Computed values

Mg1 O1 Sc2 (R3m) by MACE-MPA-0 (machine-learned potential) → bulk modulus B 81 GPa
Al5As2P2Sb (Imm2) by DFT (r2SCAN) → bulk modulus B 76 GPa
Cl6 K1 Na2 Y1 (R-3) by PET-MAD-S 1.6+D3(BJ) (machine-learned potential) → bulk modulus B 21 GPa
Co7Ga3 (C2/m) by DFT-PBEsol → bulk modulus B 206 GPa
Cs2 Pd1 Se2 (Immm) by SevenNet-l3i5+D3(BJ) (machine-learned potential) → bulk modulus B 27 GPa
Cd1 S2 Se3 Zn4 (Imm2) by DFT-PBEsol → bulk modulus B 67 GPa
Al1 Cl6 In1 (C2) by rVV10 → bulk modulus B 20 GPa
Cr1 Mo2 W1 Zr2 (C2/m) by PET-OMat-S (machine-learned potential) → bulk modulus B 187 GPa